{"compound": "MgSnSi2O6", "system": "neutral Mg-on-Si antisite defect (Mg_Si) in a sheet, periodic cell with 30 atoms", "method": "HSEsol", "remark": "doubtful", "IP [eV]": 4.64}
{"compound": "Zr3C2O", "space_group": "C2/m", "method": "HSE", "remark": "doubtful: it includes the strain energy of another functional's geometry", "E_f [eV atom⁻¹]": -1.66}
{"compound": "Ga4SnSb2Te", "space_group": "I-42m", "system": "As incorporated on the Te sublattice (As_Te), 1 out of 4", "method": "DFT-LDA", "remark": "doubtful: it includes the strain energy of another functional's geometry", "ΔE_sub [eV]": 0.29}
{"compound": "ordered MgIn4.5Ga0.5", "space_group": "P4/mmm", "system": "Sn incorporated on the In sublattice (Sn_In) (site 1 of 4), 11.1% Sn doping", "method": "DFT-LDA", "N(E) within ~0.4 eV of E_F [states/eV per atom]": 0.506}
{"compound": "As2OS2", "space_group": "P1", "method": "OFR2", "m_e* [m₀]": 0.41}
{"compound": "MgTaRuCo", "space_group": "F-43m", "system": "neutral Co-on-Mg antisite, 32-atom cell, from the pure elements", "method": "GGA-PBEsol", "ΔE_f [eV]": 1.15}
{"compound": "intermetallic Sr2Pt4CuAl3", "space_group": "P-4m2", "system": "neutral Al-on-Pt antisite defect (Al_Pt) (site 2 of 3), 30-atom supercell, referenced to the pure elements", "method": "r2SCAN+SOC", "ΔE_f [eV]": 1.70}
{"compound": "Cu2Ga2Se3Te", "space_group": "C2", "system": "In substituting for Ga, 1 in 8", "method": "DFT-LDA", "calculated energy separation between the highest filled and lowest empty states [eV]": 0.025}
{"compound": "intermetallic CaMg3La2Pt4", "space_group": "C222", "method": "SevenNet-l3i5 (machine-learned potential)", "bulk modulus K [GPa]": 73}
{"compound": "intermetallic Ag5PdAl9", "space_group": "R3", "method": "HSE", "N(E) within ~0.4 eV of E_F [states/eV per atom]": 0.235, "alloy formation enthalpy from the P-3m1 parent compounds Ag2Al3 and Pd2Al3 [meV atom⁻¹]": -14.25}
{"compound": "SnGe5Si2", "space_group": "Pmm2", "method": "GFN1-xTB (tight binding)", "calculated energy separation between the highest filled and lowest empty states [eV]": 0.000}
{"compound": "(10-11)-oriented intermetallic TiAl surface", "space_group": "R-3m", "system": "t_film = 10.0 Å", "method": "r²SCAN", "N(E) within ~0.2 eV of E_F [states/eV per atom]": 0.884}
{"compound": "wurtz-kesterite Li2ZnGeSe4", "system": "Mg incorporated on the Li sublattice (Mg_Li) (site 1 of 2), 1 out of 8", "method": "PET-MAD-S 1.6+D3(BJ) (machine-learned potential)", "ΔE_sub [eV]": 0.11}
{"compound": "zirconium titanium chromium nitride Zr2Ti2CrN5", "space_group": "R3m", "method": "SCAN+rVV10", "N(E) within ~0.4 eV of E_F [states/eV per atom]": 0.325, "spin polarization around the Fermi energy [%]": -9.11, "maximum local spin moment [μ_B]": 2.580}
{"compound": "(110)-oriented intermetallic Sc2MoMn surface", "space_group": "P4mm", "system": "t_film = 4.3 Å", "method": "r2SCAN+rVV10", "work function [eV]": 3.80}
{"compound": "(10-11)-oriented intermetallic Pt2Ag surface", "space_group": "P-3m1", "system": "t_film = 13.6 Å", "method": "GGA-PBEsol", "work function [eV]": 5.27}
{"compound": "Mg4AgGa5", "space_group": "P4/mmm", "method": "GGA-PBEsol", "average volume per atom [Å³ per atom]": 18.0}
{"compound": "Y10Sn3As3", "space_group": "P-62m", "system": "neutral As-on-Sn antisite, 32-atom cell, from the pure elements", "method": "HSE", "remark": "doubtful: it includes the strain energy of another functional's geometry", "ΔE_f [eV]": -0.93}
{"compound": "(11-20)-oriented rhombohedral V2O3 surface", "system": "t_film = 9.5 Å", "method": "r2SCAN+D3(BJ)", "remark": "doubtful: it includes the strain energy of another functional's geometry", "surface energy per unit area [J/m2]": 1.81}
{"compound": "SnGe2", "space_group": "I41/amd", "method": "r2SCAN+rVV10", "N(E) within ~0.4 eV of E_F [states/eV per atom]": 0.059}
{"compound": "AgCu2PS4", "space_group": "Pmn21", "method": "r²SCAN", "E_onset (α = 10 μm⁻¹) [eV]": 2.446, "reflectance (589 nm) [%]": 28.78, "n(589 nm)": 3.308, "extinction coefficient at 589 nm": 0.149, "n(193 nm)": 2.224, "extinction coefficient at 193 nm": 1.466}
{"compound": "ordered Sn0.125Ge0.875", "space_group": "P-4m2", "system": "neutral Ge vacancy (V_Ge) (site 3 of 4), periodic cell with 32 atoms", "method": "GGA-PBEsol", "calculated energy separation between the highest filled and lowest empty states [eV]": 0.000}
{"compound": "zirconium cobalt germanide ZrCo4Ge6", "space_group": "I-42m", "system": "(100) surface, t_film = 9.2 Å", "method": "HISS", "work function [eV]": 4.47}
{"compound": "(110)-oriented intermetallic Nb3MoRu2 surface", "space_group": "P4/mmm", "system": "t_film = 4.5 Å", "method": "HLE17", "work function [eV]": 4.68}